Computed values

- diffusion of the interstitial B along the Σ5 (210)[001] symmetric tilt grain boundary in L12 Al3Sc: r2SCAN meta-GGA (remark: not checked against measurements) migration energy along [001] 0.78 eV, migration energy along [1-20] 1.22 eV, excess migration barrier over bulk for the easiest direction -0.96 eV, migration barrier in the easiest direction minus the bulk's, plus the segregation energy -1.85 eV
- diffusion of the interstitial C along the (211) twin boundary in C11b WSi2: DFT (PBEsol) (remark: not checked against measurements; some host atoms leave their sites in the lowest form) migration energy along [1-20] 1.26 eV, migration energy along [21-5] 1.26 eV, excess migration barrier over bulk for the easiest direction 0.34 eV, migration barrier in the easiest direction minus the bulk's, plus the segregation energy -2.09 eV
- titanium tantalum nitride (TiTaN2) (space group I4_1/amd), migration of the vanadium interstitial, ordered alloy: PBEsol on r2SCAN geometries (remark: not checked against measurements) 3D migration barrier 0.75 eV, highest saddle-point energy along the V diffusion path relative to bulk V 7.47 eV
- wolfram (space group Pm-3n), Na diffusion via vacancies, W-site substitutional–vacancy pair, vacancy also on the W site: optB86b-vdW on r2SCAN geometries (remark: not checked against measurements) migration energy along [010] 3.27 eV, upper bound on the 3D migration barrier 3.47 eV, E_saddle,max (solute hops) − E_min (solute–vacancy pair) 2.73 eV, binding energy of the solute–vacancy pair (positive values mean binding) 1.04 eV
- iridium monosilicide (space group Pnma), migration of the Mg interstitial, lattice parameters b < a < c: PBEsol on r2SCAN geometries (remark: not checked against measurements) migration energy along [010] 1.13 eV, barrier to migration parallel to the (100) plane 1.67 eV, 3D migration barrier 1.96 eV, highest saddle-point energy along the Mg diffusion path relative to bulk Mg 2.98 eV, energy of the true interstitial relative to the lowest-energy configuration, in which it occupies a host site 0.83 eV, activation energy for migration as a true interstitial, with no stop on a host atom's site 0.84 eV
- tantalum diboride (space group P6/mmm), migration of the Zn interstitial: PBEsol on r2SCAN geometries (remark: not checked against measurements) 3D migration barrier 3.81 eV, highest saddle-point energy along the Zn diffusion path relative to bulk Zn 11.40 eV, energy of the true interstitial relative to the lowest-energy configuration, in which it occupies a host site 3.55 eV, activation energy for migration as a true interstitial, with no stop on a host atom's site 0.26 eV
- niobium trialuminide (space group I4/mmm), Hf diffusion via vacancies, Al-site substitutional–vacancy pair, vacancy also on the Al site: optB86b-vdW on r2SCAN geometries (remark: not checked against measurements; an upper bound; activation energies built on it missed their lab check) barrier to migration parallel to the (001) plane 1.20 eV, upper bound on the 3D migration barrier 1.62 eV, E_saddle,max (solute hops) − E_min (solute–vacancy pair) 0.47 eV
- diffusion of the interstitial C along the coincidence interface of Al-terminated θ-CuAl2(001) with two sheets of graphene, lattice-matched at 3:20 surface cells with a 15° twist, mismatch strain of 3.5% and -0.4% taken up by graphene: r2SCAN+rVV10 (remark: the same calculation in r2SCAN missed its lab check; an idealized interface) migration energy along [010] 1.20 eV, migration energy along [-100] 1.20 eV, excess migration barrier over bulk for the easiest direction 0.37 eV, migration barrier in the easiest direction minus the bulk's, plus the segregation energy 0.44 eV